Crystal  Space group  Case  Functional  Enthalpy of formation [eV/atom]
monoclinic SnSrO  C2/m, No. 12  -  r2SCAN  -1.9
rhombohedral AlCd₂AsS₂  R3m, No. 160  -  r2SCAN+rVV10  -0.7
tetragonal Co₄Zr₃Si₄  I4/mmm, No. 139  -  r2SCAN  -0.8
Li17MgFe18Se20S16  I-4  -  r2SCAN+rVV10  -0.8
Ba3B16O8  C2  -  r2SCAN  -1.6
orthorhombic FeMn₃S₄  Pmn2₁, No. 31  -  r2SCAN  -1.0
tetragonal WIn₂N₄  P4₁22, No. 91  spin-paired calculation  r2SCAN  -0.1
monoclinic FeLu₄SbO₁₀  Pm, No. 6  -  r2SCAN+U  -3.1
monoclinic Ni₂Bi₂O₅  P2, No. 3  -  r2SCAN+U+rVV10  -1.3
rhombohedral Mn₃Mo₄Er₂B₆  R3̄m, No. 166  -  r2SCAN  -0.5
trigonal ReCr₃O₈  P3̄m1, No. 164  -  HSE06  -1.9
MnTaNb2S6  C2221  -  r2SCAN+rVV10  -1.3
Sr6ZrTi3Tc2O18  C2/m  -  r2SCAN+U  -3.2
orthorhombic CoMn₂Y  Cmcm, No. 63  -  r2SCAN  0.0
monoclinic Ge₄O₇  P2₁/c, No. 14  -  r2SCAN  -1.7
BiRhRuO6  P21/m  no spin  r2SCAN+rVV10  -1.1